First-principles data

We ran r2SCAN+rVV10 on AlN(10-10), with one NH2 on each top Al and one H on each top N, after replacing 2.2 NH2 per nm² by F (cell area 0.93 nm²) (remark: from a provisional projection) and found that its mean ICOHP of the intact Al–N back bonds before modification, for surface Al bonded to 1 F of the added atoms is -5.41 eV and its ICOHP_avg,after of retained Al–N back bonds for surface Al coordinated by 1 added F is -5.60 eV.

We ran r2SCAN+rVV10 on a reconstruction of the clean β-phase Si$_{3}$N$_{4}$ (0001) face, with 4.0 N removed per nm² and 3 F put in place of each (cell area 1.50 nm²) (remark: a rebuilt layer, which a real surface needn't reach; from a provisional projection) and found that its mean ICOHP of the intact Si–N back bonds before modification, for surface Si bonded to 1 F of the added atoms is -8.07 eV and its ICOHP_avg,after of retained Si–N back bonds for surface Si coordinated by 1 added F is -8.28 eV.